| compound | symmetry | system | functional | result | experimental value |
|---|---|---|---|---|---|
| Cr3Zn2C | P4132 | no spin | DFT-r2SCAN | ρ 7.58 g/cc; atomization energy per atom 3.36 eV/atom; total density of states (TDOS) at EF 0.525 per eV per atom | - |
| rubidium barium indium iodide RbBaInI4 | Cc | - | r2SCAN+rVV10 | ρ 4.82 g/cc; atomization energy per atom 3.16 eV/atom | - |
| 4Hc-TaSe2 | P63mc | - | optB86b-vdW | ρ 8.56 g/cc; ΔE vs. competing phases -56 meV/atom; total density of states (TDOS) at EF 0.87 per eV per atom | TaSe2 (α): density 8.6 g/cm³ |
| Rb3Sb2Br9 | P-3m1 | - | r2SCAN+rVV10 | ρ 4.07 g/cc; ΔE vs. competing phases 14 meV/atom; atomization energy per atom 2.80 eV/atom | - |